the second transition state in the aqueous cleavage of the Cd-S bond of Cd(OH)(H2O)2-SH (a cluster model of CdS) by HCl, 3 further explicit waters, etchant at 1 mol/L, its parts already together, a path on which the metal first binds the new group; at this point: Cd-S breaks by B3LYP-D4/C-PCM → Cd–S_LG distance (LG: leaving group) 3.497 Å, magnitude of the imaginary frequency ν‡ 60 1/cm
2nd TS of Cd-S scission in CdS wet etching (etchant HBr, water solvent, cluster model Cd(OH)(H2O)2-SH), 3 further explicit waters, etchant at 1 mol/L, its parts already together, a path on which the metal first binds the new group; at this point: Cd-S breaks by B3LYP-D4/C-PCM → Cd–S_LG distance (LG: leaving group) 3.308 Å, magnitude of the imaginary frequency ν‡ 86 1/cm
the second transition state in the aqueous cleavage of the Cd-S bond of Cd(OH)(H2O)2-SH (a cluster model of CdS) by HF, 3 further explicit waters, etchant at 1 mol/L, a path on which the metal first binds the new group; at this point: Cd-S breaks by B3LYP-D4/C-PCM → Cd–S_LG distance (LG: leaving group) 3.556 Å, magnitude of the imaginary frequency ν‡ 51 1/cm